Calculated properties

Crystal & Space group & System & Theory & Remark & Result \\
\hline
amorphous oxide with a metal composition of In:Ga:Zn = 4:2:3 & - & O atom (bonded to 2 In and 1 Ga; 3.00 Å from the defect) at interstitial H (charge +1; as a hydroxyl; nearest metals In at 2.7 Å, Ga at 2.7 Å, In at 2.8 Å, In at 2.8 Å and Ga at 3.2 Å) & r²SCAN & not checked against measurements; a learned potential made the glass; without the cell's charged background, about 0.2 eV higher per unit of positive charge; with the core hole its sign may differ & initial-state O 1s binding-energy shift (relative to its element's mean in the defect-free film) 0.19 eV; initial-state O 1s binding-energy shift (relative to the same atom without the defect) 0.04 eV \\
gallium monoarsenide (GaAs) & No. 216 & As-site C at a perfect (undissociated) screw dislocation, Burgers vector 1/2⟨110⟩, line along ⟨110⟩, core structure: glide set, reconstructed with a double period, one defect per 16.0 Å of line & r²SCAN & - & distance from C to its nearest atom (at the core, charge -1) 2 Å; Löwdin charge of C (at the core, charge -1) -0.76 e; distance of its best site from the core's centre (charge -1) 4.1 Å; excess Voronoi volume of its best site in the clean core (charge -1) -3.6 % \\
amorphous oxide with a metal composition of In:Ga:Zn = 2:3:1 & - & O atom (bonded to 2 Ga and 2 Zn; to 1 In, 2 Ga and 1 Zn without the defect; 1.84 Å from the defect) at an O vacancy holding one H (charge -1; as H on metal; the missing O was bonded to 1 In, 2 Ga and 1 Zn; nearest metals Zn at 1.5 Å, Ga at 1.8 Å, Ga at 2.1 Å, Zn at 2.6 Å and In at 3.6 Å) & HSE06 on r2SCAN geometries & such values missed their lab check; a learned potential made the glass; metals trap two of the electrons, and in HSE06 such forms are almost never as stable as charge +1 & quadrupole coupling C_Q of ¹⁷O 2.80 MHz \\
AlMe2(OiPr) adsorbed on amorphous Si3N4 with 4.3 NH2 and 4.3 NH per nm² & - & coverage 0.86 per nm², intact & r2SCAN+rVV10 & one small patch, and a learned potential made the glass; the surface is metastable, as it has a lower form & deformation energy of the surface 0.30 eV; deformation energy of the adsorbate 0.66 eV; interaction energy of the deformed adsorbate and surface -2.93 eV; nonlocal dispersion term of the adsorption energy -0.53 eV \\
the reaction Nb(N(CH3)2)3* → Nb(N(CH3)2)2* + N(CH3)2* on Si-terminated NbSi2(10-12) & - & - & harmonic transition-state theory on optB88-vdW//rev-vdW-DF2 & the same calculation in rev-vdW-DF2 missed its lab check on barriers; the surface itself rearranges; the barrier may be too low, as DFT didn't follow the whole path & log10 of the forward rate constant in s⁻¹ (200 °C) 2.9; log10 of the forward rate constant in s⁻¹ (300 °C) 4.7; log10 of the forward rate constant in s⁻¹ (400 °C) 6.0; log10 of the backward rate constant in s⁻¹ (300 °C, per site at unit coverages) 2.2 \\
Y-doped wurtzite Al$_{0.67}$Sc$_{0.33}$N with Y on 4.17% of cation sites & - & stress-free, one quasi-random Al30Sc16Y2N48 cell, uniform polarization reversal through the layered hexagonal structure & PBEsol & - & spontaneous polarization (half the charge switched along c) 103.3 μC/cm² \\
osmium (Os) & No. 194 & (11-20) top surface, current along [0001], single crystal with fully diffuse surfaces & r2SCAN + a Boltzmann size-effect model & - & thin-film resistivity at 295 K (5 nm thick) 8.16 μΩ cm; thin-film resistivity at 295 K (10 nm thick) 6.98 μΩ cm; thin-film resistivity at 295 K (20 nm thick) 6.35 μΩ cm \\
MoO* on tetragonal MoSi$_2$(110) (Mo/Si termination) & - & - & rev-vdW-DF2 & this method missed its lab check & formation energy (against Mo(s), H2O(g) and H2(g)) 0.70 eV \\
interstitial oxygen at an asymmetric 70° grain boundary in hexagonal close-packed ruthenium, boundary planes (10 $\bar{6}$ $\bar{4}$ 1)/(8 $\bar{6}$ $\bar{2}$ $\bar{9}$) & - & site ranked 115 of 137 from the most stable by a learned potential, 0.99 solute atoms per nm² & r2SCAN + Landauer transport & this method missed its lab check on pure metals' clean boundaries & specific resistance added to the clean boundary's 0.068 fΩ m²; specific resistance 0.828 fΩ m²; mean electron reflection probability (incident from the (10 -6 -4 1) grain) 53.9 %; mean electron reflection probability (incident from the (8 -6 -2 -9) grain) 59.4 %; Landauer conductance per area 0.6842 ×10¹⁵ S/m² \\
porous organosilicate glass (SiCOH) with a CH3:Si ratio of 2:3 (Si$_{27}$C$_{18}$O$_{45}$H$_{54}$ model) & - & one H2 molecule, at one cell's lowest site, centred 3.04 Å from the nearest atom of the undisturbed glass, closest contact H to O 2.78 Å & PBE0-D3(BJ) on r2SCAN+rVV10 geometries & not checked against measurements; the glass is a bond-switching model & solution energy (from the free gas, negative if bound) -0.12 eV \\
C(ads) on Ir(111) & - & - & optB88-vdW//rev-vdW-DF2 & the same calculation in rev-vdW-DF2 missed its lab check & formation energy (against CH4(g) and H2(g)) 1.46 eV \\
gas-phase ion-pair formation e⁻ + NEtMe → CH3NCHCH3⁺ + H⁻ + e⁻ & - & parent molecule: ethylmethylaminyl radical & CCSD(T)//ωB97X-D3(BJ) & not checked against measurements & thermochemical threshold energy at 0 K 9.30 eV \\
amorphous indium gallium oxide with an atomic In:Ga ratio of 2:1 & - & O atom (bonded to 2 In and 2 Ga at 1.91 to 2.26 Å), defect-free, quenched sample 1 & r²SCAN & such values missed their lab check; a learned potential made the glass & quadrupole coupling C_Q of ¹⁷O 2.35 MHz; field-gradient asymmetry η 0.21 \\
the aqueous cleavage of the Ge-Si bond of Ge(SiH3)(OH)2-SiH3 (a cluster model of SiGe) by HF2⁻ with NH4⁺ & - & 3 further explicit waters, etchant at 1 mol/L, its parts already together, associative path & ωB97M-V/SMD//B3LYP-D4 & this method missed its lab check & Gibbs energy of the reactant complex relative to the separated reactants (25 °C) 15.0 kJ/mol; Gibbs energy of the first transition state relative to the separated reactants (Ge-F forms, 25 °C) 54.2 kJ/mol; Gibbs energy of the first intermediate relative to the separated reactants (adduct, 25 °C) 34.5 kJ/mol; Gibbs energy of the second transition state relative to the separated reactants (Ge-Si breaks, 25 °C) 135.1 kJ/mol; Gibbs energy of the second intermediate relative to the separated reactants (with the bond broken and a new group on the center, 25 °C) 132.1 kJ/mol; Gibbs energy of the third transition state relative to the separated reactants (H transfer, 25 °C) 133.6 kJ/mol \\
wurtzite beryllium monoxide & - & N$_{O}$, charge -1, no free-carrier scattering, 1e20 defects/cm³, averaged over directions & PBEsol (partly with r2SCAN force constants) + T-matrix and Boltzmann transport & the same calculation in r2SCAN missed its lab check on dopants that give free carriers; the defect's scattering is probably a little low; the change in the bonds probably reaches beyond the atoms calculated & lattice thermal conductivity at 300 K (free paths limited by boundaries to 20 nm) 52.7 W/(m K); lattice thermal conductivity at 300 K (free paths limited by boundaries to 100 nm) 141 W/(m K); lattice thermal conductivity at 300 K (free paths limited by boundaries to 1000 nm) 258 W/(m K) \\
CH3NC(CH3)NCH2 adsorbed on Ni(111) & - & - & rev-vdW-DF2 & this method missed its lab check on binding energies & harmonic free energy of adsorption at 10 Pa (200 °C) -1.14 eV; harmonic free energy of adsorption at 10 Pa (300 °C) -0.85 eV; harmonic free energy of adsorption at 10 Pa (400 °C) -0.55 eV \\
Al(Me-amd) adsorbed on Al-terminated θ-CuAl2(001) precovered with 8.2 N per nm² & - & 1.46 nm² cell, Me-amd: N,N'-dimethylacetamidinate & optB88-vdW//rev-vdW-DF2 & the same calculation in rev-vdW-DF2 missed its lab check on clean surfaces; the surface itself rearranges; the search may have missed a lower arrangement of the layer; may include a further rebuilding of the surface; it binds differently on the clean surface & change in adsorption energy from the clean surface (positive if weaker) -0.09 eV \\
clean p(2×2) Si(100) with tilted (buckled) surface dimers and adsorbed Co(CO)$_3$(NO) & - & coverage 0.85 per nm², intact & r2SCAN+rVV10 & - & vacuum level shift on adsorption 0.08 eV \\
C substituting for Si at the Σ5 (310)[001] symmetric tilt grain boundary in fluorite CoSi2 & - & 1.12 solute atoms per nm² & r2SCAN + Landauer transport & this method missed its lab check on pure metals' clean boundaries; a lower structure may exist; may not be converged & specific resistance added to the clean boundary's 0.45 fΩ m²; specific resistance 2.81 fΩ m²; mean electron reflection probability 69.1 %; Landauer conductance per area 0.2462 ×10¹⁵ S/m² \\
aqueous [CrCl$_2$(OH)$_3$(H$_2$O)]²⁻ ion & - & octahedral, quartet & ωB97M-V/SMD//B3LYP-D4 with no outer waters & - & lowest Wiberg bond order from Cr to Cl 0.34; highest Wiberg bond order from Cr to Cl 0.36; lowest Wiberg bond order from Cr to hydroxide 0.53; highest Wiberg bond order from Cr to hydroxide 0.57; Wiberg bond order from Cr to water 0.20 \\
isolated neutral Ti–Se atom pair & - & lowest electronic state found, relative to the separate atoms & scalar-relativistic PBE0 & not checked against measurements & interaction energy (0.25 Å apart) 8062.8 eV; interaction energy (0.3 Å apart) 5250.7 eV; interaction energy (0.35 Å apart) 3624.4 eV; interaction energy (0.4 Å apart) 2560.1 eV; interaction energy (0.45 Å apart) 1784.9 eV; interaction energy (0.5 Å apart) 1278.0 eV \\
single aluminum adatom at the B-type step edge, with its triangular microfacet, on copper (111) & - & - & RPBE & the adatom is metastable, as it's lower once it enters or rearranges the surface & energy at the step's foot relative to the terrace -0.743 eV \\
bare Ge(100), with buckled dimers (p(2×2)) & - & N atom (in F2N; bonded to 2 F, and to Ge of the surface) of reacted NF3 (split into F2N (on Ge) and F (on Ge)), coverage 0.78 per nm² & r2SCAN on r2SCAN+rVV10 geometries & other products may be lower; less sure, as electrons probably drifted into a level that the hole pulls down & Bader charge of N (with the core hole, counting its charge) 0.05 e; adsorbate's gain of Bader electrons with the core hole (which overstates the charge transfer) 0.56 \\
amorphous In-Ga-Zn oxide (In:Ga:Zn = 1:3:2) & - & In atom (bonded to 6 O; 2.74 Å from the defect) at interstitial H (charge +1; as a hydroxyl; nearest metals Zn at 2.5 Å, In at 2.5 Å, Ga at 2.5 Å, Zn at 2.6 Å and In at 2.7 Å) & r²SCAN & not checked against measurements; a learned potential made the glass; without the cell's charged background, about 0.2 eV higher per unit of positive charge; with the core hole its sign may differ & initial-state In 1s binding-energy shift (relative to its element's mean in the defect-free film) 0.41 eV; initial-state In 1s binding-energy shift (relative to the same atom without the defect) 0.12 eV \\
zinc-blende SiGe & F-43m & interstitial Si, an ordered alloy, charge -1, spin 1/2, about C1 symmetry, nucleus: Ge with 2 Ge at 2.39 to 2.59 Å and 2 Si at 2.53 to 2.55 Å, part of the defect and with the most spin & HSE06 & the state is in doubt; probably depends on the cell's size & net spin on the atom (in its Voronoi cell) 0.152 electrons; net s spin on the atom (in its PAW sphere) 0.002 electrons; net p spin on the atom (in its PAW sphere) 0.082 electrons \\
(11$\bar{1}$)/($\bar{1}$$\bar{1}$5)[1$\bar{1}$0] asymmetric tilt CSL boundary (Σ = 3) in B1-phase ZrN & - & - & PBEsol & not checked against measurements; a lower structure may exist & grain boundary energy 2.442 J/m² \\
reaction of Al(CH$_3$)$_2$Cl with CH$_3$OH to form Al(CH$_3$O)(CH$_3$)Cl and CH$_4$ in the gas phase & - & - & CCSD(T)//ωB97X-D3(BJ) & - & reaction enthalpy at 298 K -142.2 kJ/mol \\
amorphous oxide with a metal composition of In:Ga:Zn = 3:1:2 & - & In atom (neighbours O at 2.11, 2.14, 2.15, 2.22, 2.31 and 2.44 Å; nearest metal Ga at 3.03 Å; 2.78 Å from the defect) at interstitial H (charge +1; as a hydroxyl; nearest metals In at 2.6 Å, In at 2.7 Å, In at 2.8 Å, Ga at 2.8 Å and In at 2.9 Å) & r²SCAN & not checked against measurements; a learned potential made the glass; without the cell's charged background, about 0.2 eV higher per unit of positive charge; with the core hole its sign may differ & initial-state In 1s binding-energy shift (relative to its element's mean in the defect-free film) 0.32 eV; initial-state In 1s binding-energy shift (relative to the same atom without the defect) 0.40 eV \\
uncovered Cu(111) compared with a SiOCH surrogate, methylated amorphous SiO$_2$ carrying 2.8 Si-bound CH$_3$ and 1.4 OH per nm² & - & initial uptake of bis(ethylcyclopentadienyl)ruthenium after the inhibitor 1,3-dimethylimidazol-2-ylidene (100 Pa; a layer with a one-molecule gap in each cell wherever it stays), precursor at 10 Pa & transition-state theory on rev-vdW-DF2//r2SCAN+rVV10 (no better than guessing on published processes) & this method missed its lab check on sticking probabilities; first steps on ideal surfaces, not a film's selectivity; one patch of a glass that a learned potential made; the limits are for a further step that takes 1 s or no time; the slab may have a lower form; this approach missed its lab check on selectivity; uptake on Cu(111) is rough; uptake on SiOCH may be too high & lower limit of log10 of the uptake rate on Cu(111) over that on SiOCH (150 °C) 3.1; upper limit of log10 of the uptake rate on Cu(111) over that on SiOCH (150 °C) 6.0 \\
amorphous In-Zn oxide (In:Zn = 1:3) & - & O atom (neighbours In at 2.13 Å (which has 6 O), In at 2.15 Å (6 O), In at 2.16 Å (6 O), Zn at 2.28 Å (3 O); 3.62 Å from the defect) at an O vacancy (charge 0; the missing O was bonded to 1 In and 3 Zn; nearest metals Zn at 1.7 Å, Zn at 1.9 Å, In at 2.2 Å, Zn at 2.4 Å and Zn at 3.1 Å) & r²SCAN & not checked against measurements; a learned potential made the glass; it may ionize in a larger cell; with the core hole its sign may differ & initial-state O 1s binding-energy shift (relative to its element's mean in the defect-free film) -0.23 eV; initial-state O 1s binding-energy shift (relative to the same atom without the defect) -0.25 eV \\
Ce-doped polar orthorhombic ZrO$_2$ (Pca2₁) with Ce on 12.5% of cation sites & - & stress-free, one quasi-random Zr28Ce4O64 cell, single domain, axis 1 the long one and 3 along the polarization as counted from fluorite & PBEsol & not checked against measurements & elastic constant C11 339 GPa; elastic constant C22 366 GPa; elastic constant C33 360 GPa; elastic constant C23 133 GPa; elastic constant C13 118 GPa; elastic constant C12 142 GPa \\
[Ru(C$_2$H$_3$N$_3$)(H$_2$O)$_5$]²⁺(aq) & - & octahedral, singlet, ligand bound by 1 ring N, protonated at ring N; ligand, in any protonation state: 1,2,4-triazole & B3LYP-D4/C-PCM with 12 explicit outer waters & - & mean bond length from Ru to the ligand's ring N 2.027 Å; mean bond length from Ru to water 2.157 Å; number of hydrogen bonds donated to the outer waters 11; number of hydrogen bonds accepted from the outer waters 6 \\